Relaxed structures from a DFT study of the etch step (*O)SiF3 + HF(g) + HF(g) → *OH + HF(g) + SiF4(g) (HF breaking the last Si-O back bond, with a second HF as the proton's relay; once the site has reacted with 2 HF) on α-cristobalite SiO2(101) with 4.9 single silanols per nm²

They can include metastable forms and reference structures, such as a clean host or a free molecule. Learned potentials proposed many of the starting structures, and made any amorphous part.

A slab (F5H19O63Si32), relaxed in r2SCAN+rVV10 with the first 40 atoms held:
119
Lattice="12.8567 0 0 -2.0524 12.6918 0 0 0 25" pbc="T T F"
H 7.08 2.814 6
H 3.353 5.987 6
H -0.375 9.16 6
H 8.755 12.333 6
H 1.73 0.184 6.474
H 10.859 3.357 6.474
H 7.132 6.53 6.474
H 3.405 9.703 6.474
O 5.86 1.102 7.332
O 2.133 4.275 7.332
O 11.262 7.448 7.332
O 7.535 10.621 7.332
Si 6.589 2.542 7.355
Si 2.862 5.715 7.355
Si -0.866 8.888 7.355
Si 8.264 12.061 7.355
Si 2.254 0.295 7.843
O 9.267 0.518 7.774
Si 11.383 3.467 7.843
O 5.539 3.691 7.774
Si 7.656 6.64 7.843
O 1.812 6.864 7.774
Si 3.929 9.813 7.843
O 10.941 10.037 7.774
O 0 2.816 7.898
O 9.129 5.989 7.898
O 5.402 9.162 7.898
O 1.675 12.335 7.898
Si 5.232 0.017 8.345
O 2.383 1.84 8.29
Si 1.505 3.19 8.345
O 11.512 5.013 8.29
Si 10.634 6.363 8.345
O 7.785 8.186 8.29
Si 6.907 9.536 8.345
O 4.058 11.358 8.29
O 7.806 2.577 8.414
O 4.078 5.75 8.414
O 0.351 8.923 8.414
O 9.481 12.096 8.414
Si 1.643 8.064 8.846
Si 10.781 11.239 8.847
Si 9.105 1.719 8.852
O 10.407 2.674 8.864
Si 5.378 4.894 8.857
O 6.681 5.847 8.861
O 2.955 9.009 8.867
O -0.774 12.194 8.863
O 5.256 0.642 9.833
O 1.543 3.858 9.81
O 10.696 7.018 9.814
O 6.911 10.128 9.852
O 1.369 7.479 10.324
O 10.579 10.668 10.343
O 8.932 1.156 10.366
O 5.204 4.343 10.368
O 0.12 2.171 11.204
O 9.127 5.44 11.193
Si 10.003 6.799 11.241
Si 4.56 0.395 11.269
Si 0.884 3.598 11.252
O 5.553 8.374 11.304
Si 6.246 9.848 11.297
O 1.776 11.638 11.251
O 3.453 1.557 11.538
O -0.163 4.778 11.591
O 9.037 8.047 11.559
O 5.159 11.005 11.584
Si 9.493 1.461 11.847
Si 1.899 7.647 11.839
Si 5.668 4.461 11.918
O 3.364 6.979 11.935
Si -1.758 10.886 11.86
O 10.929 0.795 12.132
O 9.628 3.043 12.129
O 7.171 3.902 12.124
O -0.312 10.214 12.07
O 2.063 9.199 12.248
O -1.602 12.449 12.223
H 6.564 0.462 12.307
Si 8.704 4.356 12.323
Si 12.493 1.14 12.359
O 2.043 3.618 12.381
O 5.716 5.999 12.43
O 11.135 6.754 12.395
Si 4.865 7.364 12.364
O 7.406 9.889 12.44
Si 1.234 10.587 12.365
H 4.682 10.93 12.427
O 5.618 0.544 12.482
Si 3.318 2.67 12.71
Si -0.399 5.887 12.748
Si 8.795 9.134 12.726
O 4.642 3.593 12.809
O 0.876 6.877 12.831
O 10.017 10.174 12.833
O 8.443 0.801 12.915
O -0.125 1.817 13.818
O 8.951 5.015 13.794
O 4.793 8.098 13.829
O 1.386 11.23 13.847
H 4.316 9.496 14.016
O 2.928 1.961 14.124
F 4.101 10.457 14.067
H 0.782 1.763 14.156
H 9.834 4.885 14.168
O -0.76 5.164 14.159
H 9.028 7.428 14.172
O 8.647 8.317 14.155
H 2.263 11.097 14.233
H -0.351 4.312 14.349
H 3.391 1.149 14.356
Si 8.54 0.484 14.489
H 5.499 7.98 14.512
F 7.101 11.762 14.752
F 7.115 0.542 15.123
H 7.455 8.26 15.083
F 9.451 1.553 15.187
F 6.645 8.108 15.599

A slab (F3H17O63Si32), relaxed in r2SCAN+rVV10 with the first 40 atoms held:
115
Lattice="12.8567 0 0 -2.0524 12.6918 0 0 0 25" pbc="T T F"
H 7.08 2.814 6
H 3.353 5.987 6
H -0.375 9.16 6
H 8.755 12.333 6
H 1.73 0.184 6.474
H 10.859 3.357 6.474
H 7.132 6.53 6.474
H 3.405 9.703 6.474
O 5.86 1.102 7.332
O 2.133 4.275 7.332
O 11.262 7.448 7.332
O 7.535 10.621 7.332
Si 6.589 2.542 7.355
Si 2.862 5.715 7.355
Si -0.866 8.888 7.355
Si 8.264 12.061 7.355
Si 2.254 0.295 7.843
O 9.267 0.518 7.774
Si 11.383 3.467 7.843
O 5.539 3.691 7.774
Si 7.656 6.64 7.843
O 1.812 6.864 7.774
Si 3.929 9.813 7.843
O 10.941 10.037 7.774
O 0 2.816 7.898
O 9.129 5.989 7.898
O 5.402 9.162 7.898
O 1.675 12.335 7.898
Si 5.232 0.017 8.345
O 2.383 1.84 8.29
Si 1.505 3.19 8.345
O 11.512 5.013 8.29
Si 10.634 6.363 8.345
O 7.785 8.186 8.29
Si 6.907 9.536 8.345
O 4.058 11.358 8.29
O 7.806 2.577 8.414
O 4.078 5.75 8.414
O 0.351 8.923 8.414
O 9.481 12.096 8.414
Si 9.104 1.719 8.85
Si 10.777 11.237 8.847
O 10.408 2.673 8.865
Si 5.378 4.891 8.856
O 6.681 5.845 8.862
Si 1.65 8.066 8.852
O 2.954 9.018 8.865
O -0.774 12.189 8.865
O 5.25 0.63 9.837
O 1.555 3.862 9.81
O 10.664 7.021 9.817
O 6.9 10.177 9.826
O 10.547 10.656 10.335
O 8.927 1.15 10.36
O 5.203 4.305 10.353
O 1.448 7.5 10.352
O 0.217 2.134 11.217
O 9.197 5.38 11.222
O 5.645 8.335 11.242
Si 4.58 0.403 11.286
Si 0.923 3.589 11.263
Si 10.004 6.783 11.263
Si 6.253 9.84 11.262
O 1.765 11.66 11.301
O 3.489 1.57 11.571
O -0.143 4.75 11.613
O 9.001 7.992 11.62
O 5.083 10.926 11.558
Si 9.535 1.403 11.832
Si 11.083 10.827 11.85
Si 5.705 4.437 11.89
Si 1.962 7.665 11.879
O 10.993 0.761 12.028
O 3.44 7.05 12.045
O -0.321 10.136 11.996
O 7.199 3.848 12.079
H 6.6 0.343 12.239
O 9.638 2.97 12.186
O -1.568 12.384 12.232
Si 12.542 1.089 12.337
Si 8.725 4.299 12.337
O 2.065 9.221 12.319
O 2.084 3.642 12.389
O 5.787 5.976 12.358
O 11.178 6.766 12.378
Si 4.987 7.374 12.377
O 7.427 9.981 12.373
Si 1.192 10.583 12.357
H 4.566 10.764 12.355
O 5.682 0.541 12.462
Si 3.353 2.694 12.731
Si -0.368 5.892 12.742
O 4.683 3.603 12.822
O 0.923 6.863 12.83
Si 8.745 9.121 12.757
O 10.03 10.103 12.841
O 8.549 0.641 12.888
O -0.13 1.754 13.811
O 8.922 4.947 13.818
O 5.074 8.103 13.822
O 1.306 11.302 13.817
O 2.963 1.984 14.147
H 0.772 1.726 14.163
H 9.823 4.916 14.168
O -0.737 5.195 14.169
H 5.95 8.259 14.193
O 8.39 8.417 14.179
H 8.748 7.54 14.349
Si 6.564 12.62 14.319
H 3.423 1.163 14.357
H -0.314 4.356 14.376
F 5.477 11.49 14.396
H 1.24 10.745 14.595
F 7.968 11.99 14.606
F 8.31 0.957 15.458

A slab (F5H19O63Si32), relaxed in r2SCAN+rVV10 with the first 40 atoms held:
119
Lattice="12.8567 0 0 -2.0524 12.6918 0 0 0 25" pbc="T T F"
H 7.08 2.814 6
H 3.353 5.987 6
H -0.375 9.16 6
H 8.755 12.333 6
H 1.73 0.184 6.474
H 10.859 3.357 6.474
H 7.132 6.53 6.474
H 3.405 9.703 6.474
O 5.86 1.102 7.332
O 2.133 4.275 7.332
O 11.262 7.448 7.332
O 7.535 10.621 7.332
Si 6.589 2.542 7.355
Si 2.862 5.715 7.355
Si -0.866 8.888 7.355
Si 8.264 12.061 7.355
Si 2.254 0.295 7.843
O 9.267 0.518 7.774
Si 11.383 3.467 7.843
O 5.539 3.691 7.774
Si 7.656 6.64 7.843
O 1.812 6.864 7.774
Si 3.929 9.813 7.843
O 10.941 10.037 7.774
O 0 2.816 7.898
O 9.129 5.989 7.898
O 5.402 9.162 7.898
O 1.675 12.335 7.898
Si 5.232 0.017 8.345
O 2.383 1.84 8.29
Si 1.505 3.19 8.345
O 11.512 5.013 8.29
Si 10.634 6.363 8.345
O 7.785 8.186 8.29
Si 6.907 9.536 8.345
O 4.058 11.358 8.29
O 7.806 2.577 8.414
O 4.078 5.75 8.414
O 0.351 8.923 8.414
O 9.481 12.096 8.414
Si 1.652 8.065 8.849
Si 10.776 11.234 8.844
Si 9.107 1.722 8.856
O 10.411 2.672 8.869
Si 5.372 4.891 8.851
O 6.679 5.841 8.863
O 2.951 9.026 8.86
O -0.779 12.191 8.864
O 1.519 3.888 9.8
O 10.673 7.019 9.819
O 6.946 10.159 9.827
O 5.277 0.593 9.855
O 5.138 4.295 10.33
O 1.477 7.486 10.34
O 10.534 10.631 10.32
O 8.944 1.17 10.386
H 5.358 11.935 10.994
O 9.139 5.43 11.197
O 1.62 11.729 11.248
Si 4.515 0.424 11.276
O 0.228 2.203 11.265
Si 0.913 3.677 11.274
Si 9.99 6.807 11.264
O 5.505 8.501 11.321
Si 6.242 9.934 11.265
O 3.53 1.694 11.478
O 5.149 11.123 11.471
O -0.152 4.823 11.648
O 9.002 8.044 11.587
Si 5.679 4.479 11.845
Si 11.06 10.817 11.835
Si 9.516 1.471 11.879
Si 1.962 7.711 11.869
O 7.158 3.844 11.964
O -0.353 10.123 12.011
O 10.989 0.85 12.094
O 3.42 7.073 12.113
O -1.581 12.394 12.144
O 9.594 3.04 12.235
O 5.799 6.04 12.225
O 2.077 9.287 12.228
Si 12.56 1.097 12.304
Si 8.647 4.361 12.306
Si 1.16 10.609 12.322
O 2.103 3.729 12.363
O 11.127 6.756 12.41
Si 4.967 7.416 12.411
O 7.407 10.021 12.387
O 5.535 0.49 12.53
Si 3.358 2.765 12.685
Si 8.721 9.143 12.75
H 4.015 12.394 12.702
O 4.682 3.676 12.838
Si -0.367 5.963 12.801
O 0.886 6.981 12.816
O 9.993 10.147 12.844
O 8.549 0.693 12.917
O 8.744 5.109 13.738
O -0.028 1.651 13.839
O 1.292 11.314 13.786
O 5.126 7.997 13.91
O 2.914 1.977 14.049
H 0.9 1.795 14.107
O 8.379 8.394 14.149
H 3.387 1.16 14.247
H 6.017 8.175 14.233
O -0.443 5.327 14.272
H 8.699 7.49 14.254
Si 8.464 0.025 14.363
F 5.213 11.703 14.39
H 9.121 4.65 14.506
H 1.399 10.74 14.547
H 11.596 5.014 14.677
F 7.716 11.937 14.737
H 11.775 1.751 14.778
F 10.956 1.813 15.346
F 8.177 1.11 15.455
H 10.545 3.177 15.588
F 10.298 4.113 15.664
